| compound | case | method | remark | result |
|---|---|---|---|---|
| initially bare Si(100), with buckled dimers (p(2×2)), after adding 13.5 F per nm² | one impact of a neutral 15 eV Ar atom, incident along the normal, aimed at a point 0.1 Å from the middle of the widest gap between the top atoms, on a line that passes 1.44 Å from F 0.5 Å below the top and 0.89 Å from Si 3.5 Å below the top, slab at 0 K, depths below the host's highest atom, negative above it | r²SCAN molecular dynamics | one trajectory, not a mean | nearest-neighbor distance of the projectile at t = 289.8 fs 3.55 angstrom |
| α-cristobalite SiO2(101) with 4.9 × 10¹⁴ F atoms/cm² | one impact of a neutral 50 eV Ar atom, incident along the normal, on a line that passes 0.67 Å from F 0.9 Å above the top and 1.21 Å from Si 0.6 Å below the top, slab at 0 K, depths below the host's highest atom, negative above it | r²SCAN molecular dynamics | one trajectory, not a mean | nearest-neighbor distance of the projectile at t = 26.6 fs 2.27 angstrom; nearest-neighbor distance of the projectile at t = 33.4 fs 2.09 angstrom; nearest-neighbor distance of the projectile at t = 66.1 fs 2.29 angstrom; nearest-neighbor distance of the projectile at t = 112.8 fs 2.25 angstrom; nearest-neighbor distance of the projectile at t = 132.6 fs 2.77 angstrom; nearest-neighbor distance of the projectile at t = 169.2 fs 3.65 angstrom |
| F- and NH-containing amorphous Si3N4 after atomic rearrangement | one impact of a neutral 25 eV Cl atom, incident along the normal, on a line that passes 1.77 Å from H 0.7 Å above the top and 1.30 Å from N at the top, slab at 0 K, depths below the host's highest atom, negative above it | r²SCAN molecular dynamics | one trajectory, not a mean; a learned potential made the glass | nearest-neighbor distance of the projectile at t = 0.8 fs 3.03 angstrom; nearest-neighbor distance of the projectile at t = 6.1 fs 2.53 angstrom; nearest-neighbor distance of the projectile at t = 11.5 fs 2.14 angstrom; nearest-neighbor distance of the projectile at t = 16.9 fs 1.81 angstrom; nearest-neighbor distance of the projectile at t = 23.4 fs 1.69 angstrom; nearest-neighbor distance of the projectile at t = 31.1 fs 1.61 angstrom |
| amorphous Al2O3 (bare surface) | one impact of a neutral 50 eV Ar atom, incident along the normal, on a line that passes 0.83 Å from O 1.5 Å below the top and 1.21 Å from Al 1.9 Å below the top, slab at 0 K, depths below the host's highest atom, negative above it | r²SCAN molecular dynamics | one trajectory, not a mean; a learned potential made the glass | nearest-neighbor distance of the projectile at t = 0.8 fs 3.33 angstrom; nearest-neighbor distance of the projectile at t = 5 fs 2.71 angstrom; nearest-neighbor distance of the projectile at t = 9.2 fs 2.12 angstrom; nearest-neighbor distance of the projectile at t = 13.5 fs 1.65 angstrom; nearest-neighbor distance of the projectile at t = 17.1 fs 1.55 angstrom; nearest-neighbor distance of the projectile at t = 19.1 fs 1.64 angstrom |